Simulation summary

We ran PET-OMat-S (machine-learned potential) on TaRhNi (P6_3/mmc, hexagonal) and found that its elastic constant C44 is 52.84 GPa, its Poisson's ratio (Hill average) is 0.371, its longitudinal speed of sound in a polycrystal is 4.968 km/s, its transverse speed of sound in a polycrystal is 2.247 km/s and its elastic Debye temperature is 311.9 K.

When ordered Hg0.25Mg0.75Se (P-43m, cubic) is calculated with GGA-PBEsol, the elastic constant C44 is 21.44 GPa, the Poisson's ratio (Hill average) is 0.362, the longitudinal speed of sound in a polycrystal is 3.847 km/s, the transverse speed of sound in a polycrystal is 1.788 km/s and the elastic Debye temperature is 200.4 K.

We ran PET-OMat-S (machine-learned potential) on Ba3Sb2 (P-3m1, trigonal) and found that its elastic constant C44 is 15.22 GPa, its Poisson's ratio (Hill average) is 0.304, its longitudinal speed of sound in a polycrystal is 2.861 km/s, its transverse speed of sound in a polycrystal is 1.519 km/s and its elastic Debye temperature is 141.5 K.

When IrCu2Al (F-43m, cubic) is calculated with HSE12s, the elastic constant C44 is 107.0 GPa and the Poisson's ratio (Hill average) is 0.410.

When ordered Cd0.625Zn0.375Se0.5Te0.5 (R3m, rhombohedral) is calculated with MACE-MPA-0 (machine-learned potential), the elastic constant C44 is 12.52 GPa, the Poisson's ratio (Hill average) is 0.339, the longitudinal speed of sound in a polycrystal is 3.371 km/s, the transverse speed of sound in a polycrystal is 1.663 km/s and the elastic Debye temperature is 177.1 K.

We ran PET-OMat-S (machine-learned potential) on Cd6S3Se2Te (P-4m2, tetragonal) and found that its elastic constant C44 is 20.27 GPa, its Poisson's ratio (Hill average) is 0.353, its longitudinal speed of sound in a polycrystal is 3.626 km/s, its transverse speed of sound in a polycrystal is 1.726 km/s and its elastic Debye temperature is 188.2 K.

We ran GGA-PBEsol on In2Ga5As7 (R3m, rhombohedral) and found that its elastic constant C44 is 31.46 GPa, its Poisson's ratio (Hill average) is 0.264, its Vickers hardness (empirical estimate) is 5.381 GPa, its longitudinal speed of sound in a polycrystal is 4.536 km/s, its transverse speed of sound in a polycrystal is 2.569 km/s and its elastic Debye temperature is 294.0 K.

We ran PET-OMAD-S (machine-learned potential) on Sr4SSe3 (P4/mmm) and found that its elastic constant C44 is 20.61 GPa, its Poisson's ratio (Hill average) is 0.248, its longitudinal speed of sound in a polycrystal is 4.380 km/s, its transverse speed of sound in a polycrystal is 2.535 km/s and its elastic Debye temperature is 272.8 K.

When BaPt3 (R-3m, rhombohedral) is calculated with MACE-MPA-0 (machine-learned potential), the elastic constant C44 is 5.41 GPa and the Poisson's ratio (Hill average) is 0.333.

We ran SevenNet-0 (machine-learned potential) on TiVC2 (R3m, rhombohedral) and found that its elastic constant C44 is 103.9 GPa, its Poisson's ratio (Hill average) is 0.329, its longitudinal speed of sound in a polycrystal is 8.989 km/s, its transverse speed of sound in a polycrystal is 4.534 km/s and its elastic Debye temperature is 709.5 K.

When MgZrN2 (R-3m, rhombohedral) is calculated with GGA-PBEsol, the elastic constant C44 is 98.58 GPa, the highest zone-centre vibration of the computed cell is 627.0 cm⁻¹, the Poisson's ratio (Hill average) is 0.217, the longitudinal speed of sound in a polycrystal is 8.311 km/s, the transverse speed of sound in a polycrystal is 4.996 km/s and the elastic Debye temperature is 732.9 K.

When Mg2PbSe4 (I-42m) is calculated with PET-OMat-S (machine-learned potential), the elastic constant C44 is 16.64 GPa, the Poisson's ratio (Hill average) is 0.268, the longitudinal speed of sound in a polycrystal is 2.776 km/s, the transverse speed of sound in a polycrystal is 1.562 km/s and the elastic Debye temperature is 165.9 K.